NbTi (Pm3̄m), (110) facet, 13.7 Å film
functional: DFT-LDA
density of states within about 0.2 eV of the Fermi level: 1.737 states/eV per atom

Ni2As (Fm-3m), (111) surface, 15.6 Å film
functional: DFT (r2SCAN)
density of states within about 0.2 eV of the Fermi level: 0.806 states/eV per atom

AuPd₂Zr₂ (Cmcm), (001) facet, 9.7 Å film
functional: hybrid DFT (HSE06)
density of states within about 0.2 eV of the Fermi level: 0.543 states/eV per atom

BaTeSe (Imm2), (100) facet, 8.7 Å film
functional: HISS
density of states within about 0.2 eV of the Fermi level: 0.192 states/eV per atom

Sb₅Se₈ (F4̄3m), (001) facet, 5.8 Å film
functional: hybrid DFT (HSE06)
density of states within about 0.2 eV of the Fermi level: 0.314 states/eV per atom

CuHfSc₂, (110) surface slab, about 9 Å thick (on the ordered crystal's own axes), with Au for the outermost Cu
functional: HISS
density of states within about 0.2 eV of the Fermi level: 0.762 states/eV per atom

Sc₆CN₂, (100) surface slab, about 14 Å thick (on the ordered crystal's own axes)
functional: DFT-LDA
density of states within about 0.2 eV of the Fermi level: 0.737 states/eV per atom

Y₂BaS₃ (P3̄m1), (101̄0) facet, 6.9 Å film
functional: hybrid DFT (HSE06)
density of states within about 0.2 eV of the Fermi level: 0.411 states/eV per atom

InNbS₂, (112̄0) surface slab, about 8 Å thick, with Sb for the outermost Nb
functional: DFT (r2SCAN)
density of states within about 0.2 eV of the Fermi level: 0.099 states/eV per atom

GaZnBa (Pnma), (010) facet, 9.7 Å film
functional: DFT (r2SCAN)
density of states within about 0.2 eV of the Fermi level: 0.455 states/eV per atom

ScYAs (P4/nmm), (100) facet, 6.1 Å film
functional: DFT-LDA
density of states within about 0.2 eV of the Fermi level: 1.388 states/eV per atom

Sc2Pd2Ga (Immm), (001) surface, 11.5 Å film
functional: hybrid DFT (HSE06)
density of states within about 0.2 eV of the Fermi level: 0.454 states/eV per atom